Simulation summary

According to ωB97M-V//r2SCAN+rVV10, SiH2Cl2 adsorbate on GaN(0001) with H atop three out of four surface Ga atoms (coverage 0.95 per nm², intact) (remark: not checked against measurements; the slab has an unscreened polarization field; at best metastable, as a reacted form is lower in r2SCAN+rVV10; a bond of the surface opens) has an adsorbate binding energy E_b (more negative = stronger binding) of -0.82 eV. According to HSE06-D3//r2SCAN+rVV10, HBr adsorbed on AlN(10-10), with one OH on each top Al and one H on each top N (coverage 1.08 per nm², intact) (remark: not checked against measurements; the surface is metastable, as it has a lower form; at best metastable, as a reacted form is lower in r2SCAN+rVV10) has an adsorbate binding energy E_b (more negative = stronger binding) of -0.30 eV. At the rev-vdW-DF2 level, O3 adsorbed on the (10-15) surface of ruthenium precovered with 2.2 tmm per nm² (1.35 nm² cell, tmm: trimethylenemethane) (remark: this method missed its lab check on clean surfaces; an adsorbed state may be short-lived; it may split as it lands; the layer has a lower arrangement that the search missed; the search may have missed a lower arrangement of the layer) shows an adsorption energy ΔE_ads (exothermic negative) of -4.26 eV. At the optB88-vdW//rev-vdW-DF2 level, CH3CH(CH3)OH adsorbed on Ir(111) with an Cl precoverage of 7.8 nm⁻² (1.03 nm² cell) (remark: the same calculation in rev-vdW-DF2 missed its lab check on clean surfaces; the layer rearranges into a higher form than its reference, and a lower one may exist; the search may have missed a lower arrangement of the layer) shows an adsorption energy ΔE_ads (exothermic negative) of -0.66 eV and a ΔE_ads relative to the clean surface (positive = weaker adsorption) of 0.26 eV. According to RPBE-D3//r2SCAN+rVV10, acetylacetone (enol) adsorbed on GaAs(100)-(2×2), ending in As dimers with one H each (coverage 0.78 per nm², intact) (remark: not checked against measurements) has an adsorbate binding energy E_b (more negative = stronger binding) of -0.54 eV. According to RPBE//rev-vdW-DF2, NiCp(NO) adsorbed on Si-terminated NiSi2(111) precovered with 7.8 H per nm² (1.15 nm² cell) (remark: the same calculation in rev-vdW-DF2 missed its lab check on clean surfaces; the layer rearranges into a higher form than its reference, and a lower one may exist) has an adsorption energy ΔE_ads (exothermic negative) of 0.99 eV and a ΔE_ads relative to the clean surface (positive = weaker adsorption) of 1.18 eV. At the optB88-vdW//rev-vdW-DF2 level, Co(CH2CHCH2)(CO)3 on Co/Si-terminated CoSi(100) with 15.4 preadsorbed H atoms/nm² (1.56 nm² cell) (remark: the same calculation in rev-vdW-DF2 missed its lab check on clean surfaces; an adsorbed state may be short-lived) shows an adsorption energy ΔE_ads (exothermic negative) of -0.75 eV and a ΔE_ads relative to the clean surface (positive = weaker adsorption) of 1.19 eV. At the optB88-vdW//rev-vdW-DF2 level, Si2H6_ad on the NiSi(111) facet terminated by both Ni and Si and already bearing PF3 at a surface density of 2.6 nm⁻² (1.16 nm² cell) (remark: the same calculation in rev-vdW-DF2 missed its lab check on clean surfaces) shows an adsorption energy ΔE_ads (exothermic negative) of -0.50 eV.